{"compound": "rhombohedral Zn8CuMg3", "space_group": "R3m, no. 160", "method": "DFT-r2SCAN", "mean Mg Bader volume [Å3]": 6.4, "mean Cu Bader volume [Å3]": 17.3, "mean Zn Bader volume [Å3]": 18.4}
{"compound": "monoclinic Ir6VTi3", "space_group": "P21/m, no. 11", "method": "DFT-r2SCAN", "mean Ti Bader volume [Å3]": 8.7, "mean V Bader volume [Å3]": 9.1, "mean Ir Bader volume [Å3]": 18.3}
{"compound": "orthorhombic AuMg2", "space_group": "Pnma, no. 62", "method": "DFT-r2SCAN", "mean Mg Bader volume [Å3]": 6.8, "mean Au Bader volume [Å3]": 43.4}
{"compound": "hexagonal Hg2NaO2Cl", "space_group": "P6222, no. 180", "method": "DFT-r2SCAN", "mean Na Bader volume [Å3]": 9.2, "mean Hg Bader volume [Å3]": 23.4, "mean O Bader volume [Å3]": 15.4, "mean Cl Bader volume [Å3]": 32.0}
{"compound": "La2InGaTe5", "space_group": "Cmc21", "method": "r2SCAN+rVV10", "mean La Bader volume [Å3]": 24.0, "mean In Bader volume [Å3]": 24.2, "mean Ga Bader volume [Å3]": 17.7, "mean Te Bader volume [Å3]": 39.2}
{"compound": "monoclinic Ga8Ni3Zr3", "space_group": "C2/m, no. 12", "method": "DFT-r2SCAN", "mean Zr Bader volume [Å3]": 14.8, "mean Ni Bader volume [Å3]": 14.7, "mean Ga Bader volume [Å3]": 16.1}
{"compound": "monoclinic YLa3Ca2Te6", "space_group": "C2/m, no. 12", "method": "r2SCAN+rVV10", "mean Ca Bader volume [Å3]": 14.5, "mean La Bader volume [Å3]": 25.0, "mean Y Bader volume [Å3]": 17.5, "mean Te Bader volume [Å3]": 44.0}
{"compound": "Ba2HfO4", "space_group": "Pbam", "method": "DFT-r2SCAN", "mean Ba Bader volume [Å3]": 23.1, "mean Hf Bader volume [Å3]": 10.7, "mean O Bader volume [Å3]": 15.2}
{"compound": "rhombohedral Bi3Mn2", "space_group": "R-3c, no. 167", "method": "DFT-r2SCAN", "mean Mn Bader volume [Å3]": 14.9, "mean Bi Bader volume [Å3]": 34.3}
{"compound": "orthorhombic MoO2F2", "space_group": "Pmc21, no. 26", "method": "r2SCAN+rVV10", "mean Mo Bader volume [Å3]": 9.0, "mean O Bader volume [Å3]": 15.6, "mean F Bader volume [Å3]": 16.1}
{"compound": "tetragonal Cd4Ag2Na", "space_group": "I4/mmm, no. 139", "method": "DFT-r2SCAN", "mean Na Bader volume [Å3]": 9.8, "mean Ag Bader volume [Å3]": 21.0, "mean Cd Bader volume [Å3]": 24.1}
{"compound": "TiPdZn2", "space_group": "F-43m", "method": "DFT-r2SCAN", "mean Ti Bader volume [Å3]": 10.3, "mean Pd Bader volume [Å3]": 19.8, "mean Zn Bader volume [Å3]": 13.9}
{"compound": "tetragonal Ga3Au4La2Sb", "space_group": "P-4m2, no. 115", "method": "DFT-r2SCAN", "mean La Bader volume [Å3]": 22.9, "mean Au Bader volume [Å3]": 25.2, "mean Ga Bader volume [Å3]": 16.1, "mean Sb Bader volume [Å3]": 24.5}
{"compound": "orthorhombic TaP2O8", "space_group": "Pnma, no. 62", "method": "DFT-r2SCAN", "mean Ta Bader volume [Å3]": 8.9, "mean P Bader volume [Å3]": 2.8, "mean O Bader volume [Å3]": 16.0}
{"compound": "tetragonal NdRbTe4", "space_group": "P4/nbm, no. 125", "method": "r2SCAN+rVV10", "mean Rb Bader volume [Å3]": 29.8, "mean Nd Bader volume [Å3]": 20.9, "mean Te Bader volume [Å3]": 41.7}
{"compound": "Ti2Fe3Al", "space_group": "P63/mmc", "method": "DFT-r2SCAN", "mean Ti Bader volume [Å3]": 11.1, "mean Fe Bader volume [Å3]": 16.7, "mean Al Bader volume [Å3]": 9.1}
{"compound": "MnNiIrAl", "space_group": "F-43m", "method": "DFT-r2SCAN", "mean Mn Bader volume [Å3]": 9.9, "mean Ni Bader volume [Å3]": 13.3, "mean Ir Bader volume [Å3]": 23.9, "mean Al Bader volume [Å3]": 5.2}
{"compound": "hexagonal InCe2", "space_group": "P63/mmc, no. 194", "method": "DFT-r2SCAN", "mean Ce Bader volume [Å3]": 26.8, "mean In Bader volume [Å3]": 37.5}
{"compound": "orthorhombic Sn3Mg2Sc", "space_group": "Cmmm, no. 65", "method": "DFT-r2SCAN", "mean Sc Bader volume [Å3]": 13.4, "mean Mg Bader volume [Å3]": 7.6, "mean Sn Bader volume [Å3]": 36.3}
{"compound": "monoclinic Tl2GeSe2S", "space_group": "C2/m, no. 12", "method": "r2SCAN+rVV10", "mean Tl Bader volume [Å3]": 30.6, "mean Ge Bader volume [Å3]": 13.9, "mean Se Bader volume [Å3]": 33.2, "mean S Bader volume [Å3]": 27.9}
{"compound": "Cu2Ag2Au3", "space_group": "Cmmm", "method": "DFT-r2SCAN", "mean Cu Bader volume [Å3]": 11.0, "mean Ag Bader volume [Å3]": 17.6, "mean Au Bader volume [Å3]": 18.3}
{"compound": "rhombohedral CeBa2PoO6", "space_group": "R-3, no. 148", "method": "DFT-r2SCAN", "mean Ba Bader volume [Å3]": 24.3, "mean Ce Bader volume [Å3]": 15.4, "mean Po Bader volume [Å3]": 15.2, "mean O Bader volume [Å3]": 15.2}
{"compound": "La4CS3", "space_group": "P2/c", "method": "DFT-r2SCAN", "mean La Bader volume [Å3]": 22.3, "mean C Bader volume [Å3]": 22.2, "mean S Bader volume [Å3]": 28.6}
{"compound": "monoclinic Rh3S8", "space_group": "P21/c, no. 14", "method": "DFT-r2SCAN", "mean Rh Bader volume [Å3]": 14.2, "mean S Bader volume [Å3]": 17.7}
{"compound": "monoclinic PdNi2Si2", "space_group": "C2/m, no. 12", "method": "DFT-r2SCAN", "mean Ni Bader volume [Å3]": 11.2, "mean Pd Bader volume [Å3]": 15.7, "mean Si Bader volume [Å3]": 11.4}
{"compound": "monoclinic C8H20NiO4P2S4", "space_group": "P21/c, no. 14", "method": "r2SCAN+rVV10", "mean Ni Bader volume [Å3]": 15.7, "mean H Bader volume [Å3]": 6.7, "mean C Bader volume [Å3]": 9.0, "mean P Bader volume [Å3]": 6.0, "mean O Bader volume [Å3]": 14.2, "mean S Bader volume [Å3]": 31.4}
{"compound": "LiNbO3-type ZnSnO3", "space_group": "R3c", "method": "DFT-r2SCAN", "mean Zn Bader volume [Å3]": 9.3, "mean Sn Bader volume [Å3]": 9.9, "mean O Bader volume [Å3]": 12.3}
{"compound": "monoclinic K2RbGeF8", "space_group": "P2/m, no. 10", "method": "DFT-r2SCAN", "mean Rb Bader volume [Å3]": 26.7, "mean K Bader volume [Å3]": 18.1, "mean Ge Bader volume [Å3]": 5.4, "mean F Bader volume [Å3]": 15.1}
{"compound": "CaNi2Sn", "space_group": "Pmma", "method": "DFT-r2SCAN", "mean Ca Bader volume [Å3]": 13.6, "mean Ni Bader volume [Å3]": 14.8, "mean Sn Bader volume [Å3]": 29.5}
{"compound": "hexagonal InSrGe", "space_group": "P63/mmc, no. 194", "method": "DFT-r2SCAN", "mean Sr Bader volume [Å3]": 20.8, "mean In Bader volume [Å3]": 29.9, "mean Ge Bader volume [Å3]": 33.9}
{"compound": "Ta10Nb3", "space_group": "P-1", "method": "DFT-r2SCAN", "mean Ta Bader volume [Å3]": 18.3, "mean Nb Bader volume [Å3]": 17.2}
{"compound": "Li3Mg2SbS6", "space_group": "C2/m", "method": "DFT-r2SCAN", "mean Li Bader volume [Å3]": 3.8, "mean Mg Bader volume [Å3]": 5.7, "mean Sb Bader volume [Å3]": 14.3, "mean S Bader volume [Å3]": 29.8}